DFT results

amorphous In-Ga-Zn oxide (In:Ga:Zn = 1:4:1), Zn atom (bonded to 4 O; 2.42 Å from the defect) at an O vacancy holding two H (charge +2; as one H on metal and a hydroxyl; the missing O was bonded to 2 Ga and 1 Zn; nearest metals Ga at 1.9 Å, Ga at 2.2 Å, Zn at 2.6 Å, Ga at 3.0 Å and Ga at 3.6 Å) | DFT (r2SCAN) (remark: such values missed their lab check; a learned potential made the glass) | quadrupole coupling C_Q of ⁶⁷Zn 21.7 MHz | field-gradient asymmetry η 0.23
a-GaZnO (Ga:Zn = 1:5), Zn atom (bonded to 4 O; 3.16 Å from the defect) at an O vacancy (charge 0; the missing O was bonded to 4 Zn; nearest metals Zn at 1.6 Å, Zn at 1.7 Å, Zn at 1.9 Å, Zn at 2.4 Å and Zn at 3.1 Å) | DFT (r2SCAN) (remark: such values missed their lab check; a learned potential made the glass; the sign means little, as η is near 1) | quadrupole coupling C_Q of ⁶⁷Zn -17.1 MHz | field-gradient asymmetry η 0.97
a-InGaZnO (In:Ga:Zn = 1:3:2), Zn atom (bonded to 4 O at 1.86 to 2.08 Å), defect-free, quenched sample 6 | LAK on r2SCAN geometries (remark: such values missed their lab check; a learned potential made the glass) | quadrupole coupling C_Q of ⁶⁷Zn -22.4 MHz
a-GaZnO (Ga:Zn = 1:2), Zn atom (bonded to 4 O; 3.96 Å from the defect) at an O vacancy with one H 4.0 Å away (charge -1; as H on metal; the missing O was bonded to 1 Ga and 2 Zn; the metals nearest to the vacant site are Zn at 1.4 Å, Zn at 1.7 Å, Ga at 2.1 Å, Ga at 3.1 Å and Zn at 3.2 Å) | DFT (r2SCAN) (remark: such values missed their lab check; a learned potential made the glass; metals trap two of the electrons, and in HSE06 such forms are almost never as stable as charge +1) | quadrupole coupling C_Q of ⁶⁷Zn 24.9 MHz | field-gradient asymmetry η 0.56
a-InGaZnO (In:Ga:Zn = 1:1:4), Zn atom (bonded to 4 O at 1.89 to 2.07 Å), defect-free, quenched sample 5 | LAK on r2SCAN geometries (remark: such values missed their lab check; a learned potential made the glass) | quadrupole coupling C_Q of ⁶⁷Zn -19.2 MHz
a-InGaZnO (In:Ga:Zn = 1:3:6), Zn atom (with a share of the trapped electrons; neighbours O at 1.95, 2.01 and 2.04 Å; nearest metal In at 2.60 Å; 4.8 Å from the defect) at interstitial H (charge -1; as a hydroxyl; nearest metals Ga at 2.5 Å, Zn at 2.7 Å, Ga at 2.8 Å, Zn at 2.9 Å and In at 2.9 Å) | LAK on r2SCAN geometries (remark: such values missed their lab check; a learned potential made the glass; metals trap two of the electrons, and in HSE06 such forms are almost never as stable as charge +1; includes a lasting rearrangement of the glass) | quadrupole coupling C_Q of ⁶⁷Zn 19.7 MHz | field-gradient asymmetry η 0.45
amorphous In-Zn oxide (In:Zn = 1:5), Zn atom (bonded to 4 O at 1.93 to 1.99 Å) (the lower in coupling of 2 such), defect-free, quenched sample 4 | r2SCAN with semicore states (remark: such values missed their lab check; a learned potential made the glass) | quadrupole coupling C_Q of ⁶⁷Zn -17.7 MHz
amorphous In-Ga-Zn oxide (In:Ga:Zn = 1:2:1), Zn atom (bonded to 4 O; 3.94 Å from the defect) at an O vacancy (charge +2; the missing O was bonded to 1 In, 1 Ga and 1 Zn; nearest metals Ga at 1.9 Å, Zn at 2.1 Å, In at 3.0 Å, In at 3.1 Å and In at 3.4 Å) | HSE06 on r2SCAN geometries (remark: such values missed their lab check; a learned potential made the glass; the structure isn't a minimum in HSE06; includes a lasting rearrangement of the glass) | quadrupole coupling C_Q of ⁶⁷Zn 25.7 MHz
a-GaZnO (Ga:Zn = 2:1), Zn atom (bonded to 4 O; 2.52 Å from the defect) at interstitial H (charge +1; as a hydroxyl; nearest metals Zn at 2.3 Å, Ga at 2.4 Å, Zn at 2.5 Å, Ga at 2.7 Å and Ga at 3.2 Å) | LAK on r2SCAN geometries (remark: such values missed their lab check; a learned potential made the glass; includes a lasting rearrangement of the glass) | quadrupole coupling C_Q of ⁶⁷Zn 28.9 MHz
a-InZnO (In:Zn = 5:1), Zn atom (bonded to 4 O; 3.56 Å from the defect) at interstitial H (charge -1; as H on metal; nearest metals In at 1.9 Å, In at 1.9 Å, In at 2.3 Å, In at 3.0 Å and Zn at 3.6 Å) | DFT (r2SCAN) (remark: such values missed their lab check; a learned potential made the glass; usually not the lowest form at this charge) | quadrupole coupling C_Q of ⁶⁷Zn 24.1 MHz | field-gradient asymmetry η 0.80
a-InZnO (In:Zn = 2:1), Zn atom (bonded to 4 O; 3.59 Å from the defect) at interstitial H (charge +1; as a hydroxyl; nearest metals Zn at 2.4 Å, Zn at 2.6 Å, In at 2.7 Å, In at 2.9 Å and In at 2.9 Å) | DFT (r2SCAN) (remark: such values missed their lab check; a learned potential made the glass) | quadrupole coupling C_Q of ⁶⁷Zn 17.8 MHz | field-gradient asymmetry η 0.83
a-InGaZnO (In:Ga:Zn = 5:1:6), Zn atom (bonded to 5 O; to 4 O without the defect; 3.80 Å from the defect) at an O vacancy with one H 2.5 Å away (charge -1; as H on metal; the missing O was bonded to 2 In and 2 Zn; the metals nearest to the vacant site are In at 1.6 Å, In at 1.9 Å, In at 2.5 Å, Zn at 2.5 Å and Zn at 2.8 Å) | LAK on r2SCAN geometries (remark: such values missed their lab check; a learned potential made the glass; it may ionize in a larger cell; metals trap two of the electrons, and in HSE06 such forms are almost never as stable as charge +1; includes a lasting rearrangement of the glass) | quadrupole coupling C_Q of ⁶⁷Zn -22.7 MHz